DFT results

DFT (LDA) predicts that Sb2SeSI2 (space group Pmc2_1) (remark: doubtful: it includes the strain energy of another functional's geometry) has a mixing enthalpy with respect to Pnma SbSeI and Pnma SbSI of 4.852 meV/atom. r²SCAN+rVV10 predicts that Sb4SeS3I4 (space group Pm) (remark: doubtful: it includes the strain energy of another functional's geometry) has a mixing enthalpy with respect to Pnma SbSeI and Pnma SbSI of 1.904 meV/atom.